First-principles data

According to r²SCAN+rVV10, Pb<sub>2</sub>SSe (No. 38) has a formation enthalpy of -0.66 eV per atom. At the PBE+D3(BJ) level, tungsten molybdenum telluride (W<sub>3</sub>MoTe<sub>8</sub>) (No. 6) shows a formation enthalpy of -0.14 eV per atom. According to vdW-DF-cx, bismuth manganese iron oxide (Bi<sub>2</sub>MnFeO<sub>6</sub>) (No. 146) (remark: doubtful: it includes the strain energy of another functional's geometry) has a formation enthalpy of -1.49 eV per atom. According to PET-OMat-S (machine-learned potential), lutetium gallium telluride (LuGa<sub>3</sub>Te<sub>4</sub>) (No. 97) has a formation enthalpy of -0.39 eV per atom. According to DFT-PBE, cesium copper sulfide (CsCu<sub>4</sub>S<sub>3</sub>) (No. 123) has a formation enthalpy of -0.49 eV per atom. At the revPBE level, lanthanum yttrium tantalum sulfide (LaYTa<sub>2</sub>S<sub>8</sub>) (No. 8) (remark: doubtful: it includes the strain energy of another functional's geometry) shows a formation enthalpy of -1.24 eV per atom. At the LAK level, cobalt telluride (CoTe) (No. 194) shows a formation enthalpy of 0.24 eV per atom. In experiments on it, the formation enthalpy is -37.6 kJ/mol (NiAs type, 298 K). According to DFT-PBE, TaNbRu5Pt (Pmm2) has a formation enthalpy of -0.30 eV per atom. At the DFT (r2SCAN) level, W3ZrGeSi7 (I4mm) (remark: doubtful: it includes the strain energy of another functional's geometry) shows a formation enthalpy of -0.21 eV per atom. At the DFT-PBE level, ZrWO5 (Amm2) shows a formation enthalpy of -2.58 eV per atom. At the DFT-PBE level, Be<sub>3</sub>Cd<sub>4</sub>SeTe<sub>6</sub> (No. 8) (remark: doubtful: it includes the strain energy of another functional's geometry) shows a formation enthalpy of -0.40 eV per atom. According to DFT (r2SCAN), Cd<sub>5</sub>STe<sub>4</sub> (No. 160) has a formation enthalpy of -0.58 eV per atom. At the DFT (r2SCAN) level, lead niobium zirconium oxide (Pb<sub>2</sub>NbZrO<sub>6</sub>) (No. 123) shows a formation enthalpy of -2.40 eV per atom. According to DFT-PBEsol, intermetallic NbAg<sub>5</sub>Sn<sub>2</sub> (No. 25) has a formation enthalpy of 0.09 eV per atom. According to DFT (LDA), Ag<sub>2</sub>S<sub>6</sub>TeV<sub>3</sub> (No. 189) has a formation enthalpy of -0.91 eV per atom. According to DFT-PBE, magnesium cadmium telluride (MgCdTe<sub>2</sub>) (No. 31) has a formation enthalpy of -0.66 eV per atom. According to DFT (r2SCAN), tantalum rhenium selenide (TaReSe<sub>4</sub>) (No. 187) (remark: doubtful: it includes the strain energy of another functional's geometry) has a formation enthalpy of -0.54 eV per atom. At the DFT-PBE level, magnesium zinc oxide (MgZnO<sub>2</sub>) (No. 166) shows a formation enthalpy of -2.01 eV per atom. At the PBE+D3(BJ) level, AsIn<sub>4</sub>Sb<sub>3</sub> (No. 156) shows a formation enthalpy of -0.05 eV per atom. According to DFT-PBE, rubidium lead oxide (Rb<sub>2</sub>PbO<sub>3</sub>) (No. 63) has a formation enthalpy of -1.26 eV per atom. At the DFT-PBEsol level, PbAl2B2O7 (R32) shows a formation enthalpy of -2.53 eV per atom. At the DFT (r2SCAN) level, intermetallic LiMnBi<sub>2</sub> (No. 129) (remark: not the ground state; doubtful: it includes the strain energy of another functional's geometry) shows a formation enthalpy of -0.04 eV per atom. At the r²SCAN+D3(BJ) level, MgZn4O5 (R-3m) (remark: doubtful: it includes the strain energy of another functional's geometry) shows a formation enthalpy of -1.89 eV per atom. According to DFT-PBEsol, yttrium indium nitride (Y<sub>4</sub>InN<sub>5</sub>) (No. 166) has a formation enthalpy of -1.49 eV per atom. At the PET-MAD-S 1.6 (machine-learned potential) level, gallium aluminum phosphide (Ga<sub>3</sub>AlP<sub>4</sub>) (No. 156) shows a formation enthalpy of -0.57 eV per atom. At the rev-vdW-DF2 level, ZrNbCN (P4/mmm) (remark: doubtful: it includes the strain energy of another functional's geometry) shows a formation enthalpy of -1.25 eV per atom. At the PET-OMAD-S (machine-learned potential) level, indium gallium scandium nitride (In<sub>3</sub>Ga<sub>2</sub>ScN<sub>6</sub>) (No. 156) shows a formation enthalpy of -0.44 eV per atom. According to MACE-MPA-0 (machine-learned potential), trigonal ReWS3Se (P3m1, No. 156) (remark: doubtful: it includes the strain energy of another functional's geometry) has a formation enthalpy of -0.48 eV per atom. According to DFT-PBE, zirconium vanadium nitride (ZrVN<sub>2</sub>) (No. 47) has a formation enthalpy of -1.30 eV per atom. According to DFT (LDA), barium iron vanadium oxide (Ba<sub>2</sub>FeVO<sub>6</sub>) (No. 25) (remark: doubtful: it includes the strain energy of another functional's geometry) has a formation enthalpy of -2.88 eV per atom. According to DFT (LDA), AsB<sub>4</sub>P<sub>2</sub>Sb (No. 8) has a formation enthalpy of -0.06 eV per atom. At the r²SCAN+rVV10 level, half-Heusler BiFeNb (No. 216) shows a formation enthalpy of 0.14 eV per atom.